crystal; symmetry; functional; remark; result
YTiGe; I4/mmm; r2SCAN; -; total magnetic moment per atom 0.61 μB per atom
La₈Ru₃Rh₂; No. 12; r2SCAN; -; formation enthalpy -0.42 eV atom⁻¹
BaMg2AgGe; I4mm; r2SCAN; metallic, and in good metals electrons carry most of the heat; "κ_el at 300 K from the Wiedemann–Franz relation 32 W/(m K); B/G ratio 1.72; longitudinal acoustic velocity 4.10 km s⁻¹; transverse wave speed c_T 2.35 km s⁻¹; mean sound velocity v_m 2.61 km s⁻¹; Debye temperature T_D 264 K; minimum phonon thermal conductivity 0.56 W/(m K)"
PBr5; Pbcm; r2SCAN+rVV10; -; "slope of E_g versus pressure 78.6 meV/GPa; computed volumetric deformation potential of the energy gap -0.79 eV; inverse volume compressibility 10.1 GPa"
Hf₄MnCo₃; No. 47; r2SCAN; -; total magnetic moment per atom 0.29 μB per atom
BaZnSn; No. 187; r2SCAN; -; "spectral position of the reflectivity minimum 550 nm; dip reflectance 32 %"
CoRuP₄; No. 10; r2SCAN; -; "interband ε_2 at 0.5 eV 0.74; interband ε_2 at 0.75 eV 2.1; interband ε_2 at 1 eV 5.0; interband ε_2 at 1.25 eV 3.9; interband ε_2 at 1.5 eV 4.5; interband ε_2 at 2 eV 9.6"
NaCoVSe3; P21/m; r2SCAN; -; "minimum Co–Se interatomic distance 2.34 angstrom; minimum V–Se interatomic distance 2.54 angstrom; minimum Na–Se interatomic distance 2.95 angstrom"
AgAl; No. 166; r2SCAN; -; formation enthalpy -0.03 eV atom⁻¹
Y₂PtZn; No. 11; r2SCAN; -; "interband ε_2 at 0.5 eV 66; interband ε_2 at 0.75 eV 57; interband ε_2 at 1 eV 39; interband ε_2 at 1.25 eV 30; interband ε_2 at 1.5 eV 22; interband ε_2 at 2 eV 11"
BaGaPaO₅; No. 15; r2SCAN; -; "m_h* at 6° from [101̄] 1.4 m₀; m_h* along [101] 2.2 m₀; m_h* (∥ b) 11 m₀"
RhPdP; No. 129; r2SCAN; -; "n(Rh 4d) per atom summed over filled states 8.1; E_F-referenced center of mass of the occupied Rh 4d partial DOS -3.85 eV; n(Pd 4d) per atom summed over filled states 9.2; E_F-referenced center of mass of the occupied Pd 4d partial DOS -3.25 eV; n(P 3p) per atom summed over filled states 3.4; E_F-referenced center of mass of the occupied P 3p partial DOS -5.75 eV"